| compound | symmetry | functional | result |
|---|---|---|---|
| Sr2In2Sn | C2/m | DFT (r2SCAN) | In 5s electron count per atom (filled states) 1.4; occupied In 5s band center relative to the Fermi level -5.41 eV; In 5p electron count per atom (filled states) 2.6; occupied In 5p band center relative to the Fermi level -1.90 eV; Sn 5s electron count per atom (filled states) 1.4; occupied Sn 5s band center relative to the Fermi level -7.54 eV |
| Ag$_{2}$CuGaSe$_{4}$ | I$\bar{4}$, #82 | DFT (r2SCAN) | average volume per atom 23.8 Å^3/atom |